Q: What does r²SCAN+rVV10 give for the etch step (*O)3Si(CH3) + HF(g) + HF(g) → (*O)3SiF + CH4(g) + HF(g) (HF replacing CH3, with a second HF as the proton's relay) on (101) face of α-cristobalite SiO$_2$ carrying 4.9 Si-CH$_3$ per nm² (1.63 nm² cell)?
A: The slab HOMO energy vs. vacuum after reaction, with any gas-phase product removed is -7.53 eV, the E$_{LUMO}$ of the reacted slab (E$_{vac}$ = 0, any gas product removed) is -0.75 eV and the change in outward dipole moment per cell after the reaction step and removal of any gaseous product, relative to the surface before the step is -0.20 e Å.

Q: What does r²SCAN+rVV10 give for the reaction H2O(g) → OH* + H* (dissociative adsorption) at facing atoms of two dimer rows (bare Si and bare Si) on clean silicon (001) surface with the 2×1 reconstruction (2.36 nm² cell) (remark: its k-points omit Γ, so the gap may be too wide)?
A: The slab HOMO energy vs. vacuum before reaction is -5.35 eV and the vacuum-referenced LUMO level of the slab prior to the reaction is -4.77 eV.